{"formula": "free-standing (001) slab of monoclinic (P21/c) ZrO2 with 6 cation layers", "case": "27 Å² surface cell, each side modified by 1 × (−3 O, +2 N)", "xc": "one-shot HSE06 on r2SCAN+rVV10 orbitals and geometries", "remark": "not checked against measurements; the k-mesh can miss a band edge", "E_vac − E_VBM averaged over both surfaces [eV]": 7.31, "mean electron affinity of the two faces [eV]": 3.00, "calculated VBM–CBM gap (counting any surface states) [eV]": 4.3}